{"compound": "Zr3Pd5AuAl3", "space_group": "Imm2, no. 44", "method": "DFT (PBEsol)", "density of states within about 0.4 eV of the Fermi level [states/eV per atom]": 0.550, "highest zone-centre vibration of the computed cell [cm⁻¹]": 276.9}
{"compound": "SnSi11", "space_group": "P-4m2, no. 115", "method": "TPSS", "electron effective mass [electron masses]": 0.28}
{"compound": "WAlSe4", "space_group": "Cmmm, no. 65", "method": "HSE03", "theoretical band gap [eV]": 0.0}
{"compound": "Hf3Ga5", "space_group": "Pmmm, no. 47", "method": "hybrid DFT (HSE06)", "lowest optical phonon at the zone centre (negative if imaginary) [cm⁻¹]": 87.77}
{"compound": "Fe2NiPd", "space_group": "Cmmm, no. 65", "method": "MS0", "volume [Å³ per atom]": 12}
{"compound": "LaBiO2Se", "space_group": "P21/m, no. 11", "system": "+1.5% [001] uniaxial strain", "method": "DFT (r2SCAN)", "static dielectric constant": 30}
{"compound": "LuGaB2O6", "space_group": "R-3", "method": "DFT (PBEsol)", "elastic constant C13 [GPa]": 112.7, "elastic constant C33 [GPa]": 214.4, "elastic constant C44 [GPa]": 76.98, "Poisson's ratio (Hill average)": 0.299, "longitudinal speed of sound in a polycrystal [km/s]": 6.857, "transverse speed of sound in a polycrystal [km/s]": 3.673}
{"compound": "Cs2SrI3Cl", "space_group": "Immm", "system": "on the lattice of Cs2CaI3Cl", "method": "DFT (r2SCAN)", "mean distance to the nearest neighbour [Å]": 3.216, "mean distance from the Sr site to its 2 nearest neighbours [Å]": 2.697}
{"compound": "MgAuZn2Se4", "space_group": "I-42m, no. 121", "system": "under biaxial strain of +2.4% in the (001) plane", "method": "rMGGAC", "density of states within about 0.2 eV of the Fermi level [states/eV per atom]": 0.715}
{"compound": "RuNi2AgAl4", "space_group": "P4/mmm, no. 123", "method": "DFT (PBEsol)", "phonon-limited resistivity at 300 K [μΩ cm]": 16}
{"compound": "MgZnZrTiN4", "space_group": "P2/m", "method": "DFT (PBEsol)", "elastic Debye temperature [K]": 677.8}
{"compound": "InSb (indium monoantimonide)", "system": "+1.2% [001] uniaxial strain", "method": "PET-OMat-S (machine-learned potential)", "mean lattice thermal conductivity at 300 K [W/(m K)]": 11.02, "lattice thermal conductivity across the c axis at 300 K [W/(m K)]": 10.79, "lattice thermal conductivity along the c axis at 300 K [W/(m K)]": 11.47, "mean lattice thermal conductivity at 300 K with a single isotope of each element [W/(m K)]": 11.07, "observed": "unstrained InSb (F-43m): thermal conductivity = 16 W/(m K) (300 K, lattice part); unstrained InSb (zincblende, F-43m): thermal conductivity = 18 W/(m K) (298 K)"}
{"compound": "CdYAuGa", "space_group": "F-43m", "method": "hybrid DFT (HSE06)", "longitudinal speed of sound in a polycrystal [km/s]": 3.483, "transverse speed of sound in a polycrystal [km/s]": 1.639, "elastic Debye temperature [K]": 200.1}
{"compound": "Hf6NiAl2", "space_group": "P-62m, no. 189", "method": "BEEF-vdW", "theoretical band gap [eV]": 0.0}
{"compound": "CaAlSiN3 (calcium aluminum silicon nitride)", "space_group": "P21, no. 4", "method": "r2SCAN+rVV10", "volume [Å³ per atom]": 12}
{"compound": "ZrAuIn", "space_group": "P63mc, no. 186", "method": "hybrid DFT (HSE06)", "volume [Å³ per atom]": 21}
{"compound": "TiAs (titanium monoarsenide)", "space_group": "P63/mmc, no. 194", "system": "+4.5% strain along [11-20], no Poisson relaxation", "method": "DFT (LDA)", "density of states within about 0.2 eV of the Fermi level [states/eV per atom]": 0.464, "energy relative to the unstrained cell [meV/atom]": 20.53, "uniaxial stress, positive in tension [GPa]": 8.604}
{"compound": "B5N2P2As", "space_group": "I-4m2, no. 119", "method": "TPSS", "remark": "doubtful: the gap is so narrow that the bands may be inverted", "hole mass (harmonic mean over directions) [m_e]": 0.262}
{"compound": "LaYGaAl", "space_group": "Amm2", "method": "DFT (r2SCAN)", "formation energy [eV per atom]": -0.6}
{"compound": "Ba2Cu3AgO4", "space_group": "C2/m", "system": "at 3 GPa", "method": "hybrid DFT (HSE06)", "lowest optical phonon at the zone centre (negative if imaginary) [cm⁻¹]": 38.77}
{"compound": "BaVNiAs2", "space_group": "I-4m2", "system": "on the lattice of BaVNiP2", "method": "DFT (r2SCAN)", "remark": "without LO-TO splitting", "highest zone-center phonon [cm⁻¹]": 340}
{"compound": "TiTaGe2As2", "space_group": "P4mm", "method": "TM", "volume [Å³ per atom]": 16}
{"compound": "GeSi2", "space_group": "Imma, no. 74", "method": "TASK", "theoretical band gap [eV]": 0.9}
{"compound": "Cd4HgS2Se3", "space_group": "R3m, no. 160", "method": "hybrid DFT (HSE06)", "lattice constant a [Å]": 4.275, "lattice constant c [Å]": 52.39, "density [g/cm³]": 5.714, "mean distance to the nearest neighbour [Å]": 2.595}